Calculated properties

crystal; symmetry; method; average DOS within approximately ±0.2 eV of the Fermi level [states/eV per atom]
TiMo5Ir2; P-4m2; r²SCAN; 0.932